Simulation summary

wurtzite GaN, nitrogen on the gallium site (NGa), charge -2, spin 1, about C1 symmetry, nucleus: Ga with 4 N at 1.84 to 2.01 Å, 2.79 Å from the atom with the most spin | PBEsol on HSE06 geometries (remark: the state is in doubt; the ground state is unsure) | CQ(⁶⁹Ga): -32.1 MHz | Voronoi atomic spin population ρ: 0.004 electrons